Computed values

F/O/Ir(111) with θ_O = 0.25 ML (fcc, 2×2) and 3.9 F nm⁻², 1.02 nm² surface cell | r2SCAN+rVV10 (remark: from a provisional projection) | mean ICOHP per F-Ir bond, added F with 1 Ir neighbors -3.84 eV | ICOBI bond index of the F–Ir bonds, averaged over added F with Ir coordination number 1 0.44